Simulation summary

MgY2Sn9 [P4/mmm], neutral H interstitial, 24-atom cell | r2SCAN | D(E) averaged from about 0.4 eV below to about 0.4 eV above E$_{F}$: 0.442 states/eV per atom
InAg$_{7}$ [Fm$\bar{3}$m], Cd replacing In (Cd$_{In}$), 1 of 4 replaced | BEEF-vdW | D(E) averaged from about 0.4 eV below to about 0.4 eV above E$_{F}$: 0.257 states/eV per atom
Co$_{2}$YSi$_{2}$ (100) [I4/mmm], 11.5 Å thick film | HSE06 (remark: doubtful: it includes the strain energy of another functional's geometry) | surface energy γ: 2.5 J/m²
B$_{3}$AlNAs$_{3}$ [Amm2] | SCAN (remark: doubtful: it includes the strain energy of another functional's geometry) | heat of formation: -0.2 eV per atom
BaMg2Ag4Zn [R-3m], Pt substituting for Ag (13-fold site), 1 in 16 | r2SCAN | unit-cell parameter a: 4.645 Å | c lattice constant: 28.91 Å | average nearest-neighbor distance at the 13-coordinate dopant site: 2.988 Å | volume change per atom: -0.734 %
Al$_{6}$NiRh$_{3}$ [P3m1], neutral Rh vacancy (V$_{Rh}$) (site 2 of 3), 30 atoms per supercell | PBEsol | D(E) averaged from about 0.4 eV below to about 0.4 eV above E$_{F}$: 0.450 states/eV per atom
Ag$_{2}$AuPt (010) [C2/m], 5.6 Å thick film | LDA | work function Φ: 4.9 eV
MgCo2As2 [Fmmm] | HSE06 | D(E) averaged from about 0.4 eV below to about 0.4 eV above E$_{F}$: 0.291 states/eV per atom | spin polarization near E$_{F}$: 8.09 % | maximum atom-resolved spin moment: 0.952 Bohr magnetons
Zr3MoAl2N2 [P3m1] | r2SCAN | heat of formation: -0.9 eV per atom
SnGa$_{2}$Ti$_{5}$ [Fmmm] | HSE06 | D(E) averaged from about 0.4 eV below to about 0.4 eV above E$_{F}$: 0.689 states/eV per atom
VNaO$_{2}$F$_{2}$ [P2$_{1}$], Pb replacing Na (Pb$_{Na}$), 1 of 4 replaced | PBEsol | substitution energy: 1.7 eV
ordered InTa$_{0.5}$Nb$_{0.5}$O$_{4}$ [P2] | PBEsol | direction-averaged hole mass m$_{h}$ (harmonic mean): 1.978 mₑ | VRH shear modulus G: 68.29 GPa | Hill Young's modulus E$_{H}$: 181.6 GPa | maximum zone-centre vibrational frequency of the computational cell: 798.6 cm^-1 | ΔH$_{mix}$ relative to InNbO$_{4}$ (P2/c) and InTaO$_{4}$ (P2/c): -0.047 meV per atom | VRH Poisson's ratio: 0.330